DFT results

When ordered Ge0.5Sn0.5O2 (Cmmm, No. 65) (uniaxial strain ∥ [010]: +3%) is calculated with LDA (remark: without LO-TO splitting), the highest-frequency Γ mode without LO–TO splitting is 762 cm^-1.